{"formula": "C in Al28Ga8N36", "xc": "VASP (HSE06 on PBE+U geometries)", "level above the valence edge [eV]": 1.598, "barrier to hole capture [eV]": 0.572, "radiative electron capture coefficient [10⁻¹³ cm³/s]": 0.554}
{"formula": "Pd₃Au/Pt(111) under +2% strain at 250 °C", "xc": "RPBE", "lowest exchange energy with the second layer [eV]": 0.06, "CO adsorption energy [eV]": -1.50}
{"formula": "Li2Si2O5", "sg": "Ccc2", "xc": "DD-r²SCANH", "excess of the least direct gap over the band gap by DD-r2SCANH [eV]": 0.12}
{"formula": "Sc₂O₂S", "sg": "P3̄m1", "case": "(011̄1) facet", "xc": "HSE06, with the vacuum from r²SCAN", "ionisation energy by HSE06 [eV]": 6.03, "electron affinity by HSE06 [eV]": 2.83}
{"formula": "Bi₂ZrO₄Cl₂", "sg": "I4/mmm", "case": "(001) facet", "xc": "band alignment in G0W0 (on r²SCAN's bands)", "ionisation energy by G0W0 [eV]": 8.18, "electron affinity by G0W0 at the most stable face [eV]": 4.37}
{"formula": "Zn₄P₆ON₁₂", "sg": "I4̄3m", "xc": "r2SCAN meta-GGA", "volume [Å³/atom]": 11.2}
{"formula": "Lu₂Pt₂O₇", "sg": "Fd3̄m", "xc": "r2SCAN meta-GGA", "net magnetic moment [μB/atom]": 0.00}
{"formula": "Pd₆Tl₂B", "sg": "I4/mmm", "case": "ISPIN = 1", "xc": "r2SCAN meta-GGA", "formation energy [eV/atom]": -0.24}
{"formula": "MgNiSn", "sg": "Pnma", "xc": "r2SCAN meta-GGA", "net magnetic moment [μB/atom]": 0.00}
{"formula": "NaSbCl₂F₄", "sg": "P1̄", "xc": "r²SCAN+rVV10", "net magnetic moment [μB/atom]": 0.00}
{"formula": "Rh₃Cd₂Ge", "sg": "Cmmm", "xc": "r2SCAN meta-GGA", "net magnetic moment [μB/atom]": 0.00}
{"formula": "TlBiO2", "sg": "P2/c", "xc": "G0W0 with the Wannier-Mott model (from r²SCAN)", "remark": "estimated for the indirect exciton, with the direct one at 2.07 eV, and with the binding by the Wannier-Mott model", "calculated optical gap by G0W0 and the Bethe-Salpeter equation [eV]": 1.91}